Calculations on monoclinic CoCuAl(100) [P21/m, No. 11] (film 15.4 angstroms in thickness) with PBEsol yield a DOS within ~0.2 eV of EF of 0.854 states/eV per atom, a spin polarization near the Fermi level of -51.43 % and a largest local magnetic moment (spin contribution) of 1.367 μ_B.
Calculations on a (0001)-cut slab of Co2Si3 (~9 Å thick, outermost Si replaced by Ge) with LDA yield a DOS within ~0.2 eV of EF of 0.717 states/eV per atom.
With PBEsol, we obtain for orthorhombic Ce2Si7(110) [Cmmm, No. 65] (film 5.7 angstroms in thickness) (remark: doubtful: the average over energy may be far from the value at the Fermi level itself, and can even change the other way) a DOS within ~0.2 eV of EF of 1.241 states/eV per atom.
With PBEsol, we obtain for tetragonal disilicon carbide(100) [I-4m2, No. 119] (film 8.1 angstroms in thickness) a DOS within ~0.2 eV of EF of 0.194 states/eV per atom.
Calculations on tetragonal Np2Ni2In(100) [P4/mbm, No. 127] (film 7.0 angstroms in thickness) with LDA+SOC (remark: not the ground state) yield a DOS within ~0.2 eV of EF of 2.728 states/eV per atom, a largest local magnetic moment (spin contribution) of 3.283 μ_B and a magnitude of the largest atomic orbital magnetic moment of 3.512 μ_B.
Calculations on monoclinic Fe3Si4 [C2/m, No. 12] with HISS yield a DOS within ~0.2 eV of EF of 0.263 states/eV per atom, a spin polarization near the Fermi level of -33.13 % and a largest local magnetic moment (spin contribution) of 2.569 μ_B.
Calculations on monoclinic Y6SbTe3S2(010) [C2/m, No. 12] (film 6.2 angstroms in thickness) with PBEsol yield a DOS within ~0.2 eV of EF of 0.569 states/eV per atom.
With PBEsol, we obtain for the (110) surface of MnFe4PtNi4 [P4mm] (5.4 Å film) a DOS within ~0.2 eV of EF of 0.962 states/eV per atom, a spin polarization near the Fermi level of -52.70 % and a largest local magnetic moment (spin contribution) of 3.946 μ_B.
Calculations on tetragonal BaSr8Ca4(100) [I4/m, No. 87] (film 22.1 angstroms in thickness) with r2SCAN+SOC yield a DOS within ~0.2 eV of EF of 1.278 states/eV per atom.
Calculations on the (110) surface of FeB-type TiSi [Pnma] (4.7 Å film) with PBEsol yield a DOS within ~0.2 eV of EF of 0.882 states/eV per atom.
With LDA, we obtain for the (100) surface of PdAl3 [Pnma] (13.4 Å film) (remark: doubtful) a DOS within ~0.2 eV of EF of 0.347 states/eV per atom.
With PBEsol, we obtain for monoclinic Au5Ag2(001) [C2/c, No. 15] (film 14.9 angstroms in thickness) a DOS within ~0.2 eV of EF of 0.270 states/eV per atom.
With PBEsol, we obtain for tetragonal Sr3Ti2O6(101) [I4/mmm, No. 139] (film 7.6 angstroms in thickness) a DOS within ~0.2 eV of EF of 0.515 states/eV per atom.
With PBEsol+SOC, we obtain for cubic FeCoAl2 [Fm-3m, No. 225] a DOS within ~0.2 eV of EF of 0.914 states/eV per atom.
With HISS, we obtain for trigonal CoAuIn3 [P3m1, No. 156] a DOS within ~0.2 eV of EF of 0.227 states/eV per atom.
Calculations on orthorhombic Ca2YAu3 [Cmmm, No. 65] with LDA yield a DOS within ~0.2 eV of EF of 0.610 states/eV per atom.
Calculations on tetragonal WZnAl2(100) [I-4m2, No. 119] (film 3.7 angstroms in thickness) with SCAN+rVV10 yield a DOS within ~0.2 eV of EF of 0.583 states/eV per atom.
Calculations on rhombohedral NiCuSn6(11-20) [R-3, No. 148] (film 9.3 angstroms in thickness) with MGGAC (remark: doubtful) yield a DOS within ~0.2 eV of EF of 0.298 states/eV per atom.
Calculations on trigonal Co3CuAl2(11-20) [P3m1, No. 156] (film 7.8 angstroms in thickness) with r2SCAN yield a DOS within ~0.2 eV of EF of 0.549 states/eV per atom, a spin polarization near the Fermi level of -22.40 % and a largest local magnetic moment (spin contribution) of 1.898 μ_B.
With PBEsol, we obtain for the (100) surface of Mg6AgAl [I4/mmm] (6.7 Å film) a DOS within ~0.2 eV of EF of 0.466 states/eV per atom.
With EV93, we obtain for monoclinic Mg2Pd3Zn4 [C2/m, No. 12] a DOS within ~0.2 eV of EF of 0.294 states/eV per atom.
With r2SCAN+SOC, we obtain for monoclinic Nb2Ti3C5(100) [C2/m, No. 12] (film 17.8 angstroms in thickness) a DOS within ~0.2 eV of EF of 0.291 states/eV per atom.
Calculations on the (110) surface of Hf2ZrTaSi2 [Fmm2] (8.9 Å film) with r2SCAN+SOC yield a DOS within ~0.2 eV of EF of 0.799 states/eV per atom.
With PBEsol, we obtain for tetragonal Ti2TaRh3(110) [P4/mmm, No. 123] (film 4.1 angstroms in thickness) a DOS within ~0.2 eV of EF of 1.071 states/eV per atom.
Calculations on the (001) surface of La2In [Pnma] (4.9 Å film) with r2SCAN yield a DOS within ~0.2 eV of EF of 1.274 states/eV per atom.
With HSE06, we obtain for tetragonal Sr2Ag [I4/mcm, No. 140] a DOS within ~0.2 eV of EF of 0.718 states/eV per atom.
Calculations on Ra2SrPtO6 [Fm-3m] with mBEEF yield a DOS within ~0.2 eV of EF of 1.054 states/eV per atom.
With r2SCAN, we obtain for monoclinic Ta2W2C3Si(010) [C2/m, No. 12] (film 7.7 angstroms in thickness) a DOS within ~0.2 eV of EF of 0.414 states/eV per atom.
With SCAN+rVV10, we obtain for tetragonal SrPtAl2Si(100) [I4mm, No. 107] (film 8.4 angstroms in thickness) a DOS within ~0.2 eV of EF of 0.307 states/eV per atom.
With r2SCAN+D3(BJ)-ATM, we obtain for ScV2B6 [P6/mmm] a DOS within ~0.2 eV of EF of 0.293 states/eV per atom.
With HSE06, we obtain for orthorhombic Rh2Ge(100) [Pnma, No. 62] (film 8.1 angstroms in thickness) a DOS within ~0.2 eV of EF of 0.458 states/eV per atom.
With HSE06, we obtain for rhombohedral ruthenium [R-3m, No. 166] a DOS within ~0.2 eV of EF of 0.675 states/eV per atom and an average electron speed at the Fermi level of 6.711 10⁵ m/s.